According to PBE0-D3(BJ)/SMD//B3LYP-D4, the aqueous GeH₂(OH)-SnH₃ + HF reaction (Ge–Sn cleavage, GeSn cluster model) (3 further explicit waters, etchant at 1 mol/L, associative path) (remark: this method missed its lab check; the change with temperature is unreliable) has a log10 of the Eyring rate per bond in s⁻¹ (80 °C, 1 mol/L of etchant) of -5.1. At the r2SCAN+rVV10 level, polar orthorhombic (space group No. 29, Pca2_1) Hf₀.₅Zr₀.₅O₂ containing Nb on 12.5% of cation sites and compensating cation-site vacancies on 3.12% of cation sites (stress-free, one quasi-random Zr14Hf13Nb4O64 cell) shows a volume per cation site of 33.23 Å³ and a mean polar displacement of the anions from their fluorite sites of 0.298 Å. According to optB88-vdW//rev-vdW-DF2, adsorbed CH₃NH on Si/Ti-terminated Ti₅Si₃(0001) (remark: the same calculation in rev-vdW-DF2 missed its lab check; the program warned about an electronic state) has a formation energy (against CH4(g), NH3(g) and H2(g)) of -0.81 eV. At the scalar-relativistic LDA level, a neutral P atom interacting with a neutral Nb atom in vacuum (lowest electronic state found, relative to the separate atoms) (remark: not checked against measurements) shows an interaction energy (1.1 Å apart) of 66.95 eV, an interaction energy (1.2 Å apart) of 41.28 eV, an interaction energy (1.3 Å apart) of 25.15 eV, an interaction energy (1.4 Å apart) of 14.70 eV, an interaction energy (1.5 Å apart) of 7.255 eV and an interaction energy (1.6 Å apart) of 2.200 eV. According to DFT (r2SCAN), Cu incorporated on the Hf sublattice (CuHf) in zircon-type HfSiO₄ (in its lowest form at each charge) (remark: not checked against measurements) has a lowest principal value of the elastic dipole (positive if it expands the crystal) (charge -3, Fermi level at the valence band top) of 11.7 eV, a middle principal value of the elastic dipole (positive if it expands the crystal) (charge -3, Fermi level at the valence band top) of 11.7 eV and a highest principal value of the elastic dipole (positive if it expands the crystal) (charge -3, Fermi level at the valence band top) of 19.7 eV. According to DFT (r2SCAN), an O atom (bonded to 2 In and 2 Zn; 3.68 Å from the defect) at interstitial H (charge +1; as a hydroxyl; nearest metals Ga at 2.5 Å, Zn at 2.6 Å, Zn at 2.6 Å, Zn at 2.7 Å and Zn at 2.7 Å) in amorphous In-Ga-Zn oxide (In:Ga:Zn = 1:3:2) (remark: not checked against measurements; a learned potential made the glass; without the cell's charged background, about 0.2 eV higher per unit of positive charge; with the core hole its sign may differ) has an initial-state O 1s binding-energy shift (relative to its element's mean in the defect-free film) of 0.19 eV and an initial-state O 1s binding-energy shift (relative to the same atom without the defect) of 0.03 eV. According to rev-vdW-DF2, the Ir cluster of 5 atoms on β-Si₃N₄(101̄0) carrying 4.5 NH₂/nm² and 4.5 NH/nm² (lowest form found, unreacted with the surface) (remark: the same calculation in r2SCAN+rVV10 missed its lab check; may include a change of the surface itself; rests on an intact structure that is metastable against reacting with the surface) has an energy per atom relative to the bulk metal of 2.81 eV and a binding energy per atom against free atoms (positive if bound) of 4.90 eV. At the B2GP-PLYP-D3(BJ)//ωB97X-D3(BJ) level, the gas-phase dissociative ionization e⁻ + Sn(OMe)2 → Sn(OMe) + OCH3⁺ (rearranged) + 2 e⁻ (remark: not checked against measurements) shows a thermochemical threshold energy at 0 K of 10.74 eV.